First-principles data

We ran r2SCAN on Zr10Al3Sb3 [P-62m] and found that its elongation ratio of the Wulff shape is 1, its ECS flatness is 1.09, its Wulff area ratio A$_{hkl}$/A$_{total}$ for the dominant form is 36 %, its mean surface energy of the equilibrium morphology is 1.66 J/m2, its formation energy of a 5 nm nanoparticle is -0.369 eV per atom and its equilibrium morphology sphericity is 0.96. When BiInO4 [Cmmm] is calculated with r2SCAN, the bulk modulus B is 157 GPa. When La3Ni13B2 [P6/mmm] is calculated with r2SCAN, the heat of formation is -0.33 eV per atom. We ran r2SCAN on CrB-type NiPr and found that its bulk modulus B is 62 GPa. When monoclinic Au$_{6}$Ca (101) [C2/c, #15] is calculated with r2SCAN, the work function φ is 4.47 eV. We ran r2SCAN+rVV10 on Al5Sb3Te3 [Cm] and found that its bulk modulus B is 42 GPa. When rhombohedral NiTlF$_{6}$ [R$\bar{3}$, #148] is calculated with r2SCAN+rVV10, the bulk modulus B is 44 GPa. We ran r2SCAN on hexagonal AlTaTi$_{2}$C$_{2}$ [P6$_{3}$/mmc, #194] and found that its average volume per atom is 12.9 Å³ per atom. When triclinic WNb$_{12}$Bi$_{3}$O$_{36}$ (10$\bar{1}$) [P1, #1] is calculated with r2SCAN (remark: may be polar), the E$_{surf}$ is 0.80 J/m2. We ran DD-RSH-CAM with spin-orbit coupling on tetragonal CuAg$_{3}$S$_{2}$ [I4$_{1}$/a, #88] and found that its calculated DD-RSH-CAM E$_{g}$(min. direct) − E$_{g}$(fundamental) is 0.00 eV. We ran the study of a defect (r2SCAN, against HSE06's band edges) on the In$_{\mathrm{Sn}}$ defect in orthorhombic Sn$_{3}$Ti$_{7}$O$_{20}$ [Cmmm, #65] and found that its E$_{form}$ (mid-gap Fermi level, growth conditions favoring the defect) is 0.42 eV. We ran G0W0@r2SCAN (with r2SCAN's spin-orbit coupling added) on tetragonal InZn$_{2}$AgTe$_{4}$ [I$\bar{4}$2m, #121] and found that its calculated direct bandgap E$_{g}$,dir (G0W0 with SOC) is 1.40 eV and its calculated ΔE$_{g}$ (direct minus fundamental, SOC-corrected G0W0) is 0.00 eV.